Simulation summary

We ran r2SCAN+rVV10 on body-centered cubic Na(100)/cubic AlP(110) and found that its minimum distance across the interface d_min is 2.77 Å and its interfacial dipole shift is -2.08 eV.
We ran r2SCAN+rVV10 on I4/mmm In(101) on I-42d ZnSnP2(101) and found that its minimum distance across the interface d_min is 2.59 Å and its interfacial dipole shift is -0.46 eV.
When Pm-3m Ni3Si(110) on Ia-3 Sc2O3(110) is calculated with r2SCAN+rVV10, the minimum distance across the interface d_min is 1.87 Å and the interfacial dipole shift is 1.45 eV.
We ran r2SCAN+rVV10 on P63/mmc Er(0001) on Fm-3m GeTe(100) and found that its minimum distance across the interface d_min is 2.93 Å and its interfacial dipole shift is -0.80 eV.
When β-Ta2N(10-10)/rhombohedral NaN3(01-12) is calculated with r2SCAN+rVV10, the minimum distance across the interface d_min is 1.95 Å and the interfacial dipole shift is 1.13 eV.
We ran r2SCAN+rVV10 on tetragonal V3B2(201)/cubic Ge(110) and found that its minimum distance across the interface d_min is 2.09 Å and its interfacial dipole shift is -0.10 eV.
We ran r2SCAN+rVV10 on Amm2 BaTiO3(100) on P-3m1 SnSe2(0001) and found that its minimum distance across the interface d_min is 3.35 Å.
When cubic Mo3Ge(110)/tetragonal AlInP2(100) [zincblende (110)] is calculated with r2SCAN+rVV10, the minimum distance across the interface d_min is 2.37 Å and the interfacial dipole shift is -0.77 eV.